First-principles data

compound; symmetry; theory; formation enthalpy [eV per atom]
Cd2 Eu1 Sb2; #164; r²SCAN; -0.64